- B₂HgO₆Sn in R3̄: r2SCAN CBM effective mass 0.44 m0
- HfMgO₆Y₂ in P2₁/c: HISS CBM effective mass 1.18 m0
- BaGa₂O₄ in Fd3̄m: PBEsol+D3 CBM effective mass 0.27 m0
- S₂Zr in R3̄m, ultrathin sheet, 3 layers thick: LDA CBM effective mass 0.41 m0
- AgInP2Se6 in P-31c, sheet, 1 layer: HISS CBM effective mass 0.25 m0
- Ag₂Cl₅INa₄ in C2/m: PBEsol CBM effective mass 0.34 m0
- CaSn₂Te₃ in Immm: r2SCAN CBM effective mass 0.13 m0
- At₂Br in C2: rev-vdW-DF2 CBM effective mass 0.60 m0
- MoO₁₂RuSr₄Ti₂ in I4/mmm: HSE12s CBM effective mass 1.36 m0
- As₄SiSnZn₂ in I4̄2m: HSE06 (remark: doubtful) CBM effective mass 0.07 m0
- InO₃Y in Pnma: PBEsol CBM effective mass 0.38 m0
- CeO₆Ti₂ in P3̄1m: PBEsol CBM effective mass 3.95 m0